First-principles data

the reaction WOF4* → WOF3* + F* on Si-terminated tetragonal WSi2(112) precovered with 12.1 O per nm², 1.24 nm² cell by rev-vdW-DF2 (remark: the barrier may be too high, as the path starts above the reactants' lowest state; the surface itself rearranges; the layer rearranges into a higher form than its reference, and a lower one may exist; may include a further rebuilding of the surface; DFT didn't follow the whole path; an earlier saddle may be higher) => r(W···F) of the scissile bond in the transition structure 2.44 Å, imaginary frequency of the transition state (magnitude, rigid slab) 53 1/cm, net atomic Bader charges summed over the adsorbate in the transition state -1.80 e, ZPE(TS) − ZPE(reactant state) -0.03 eV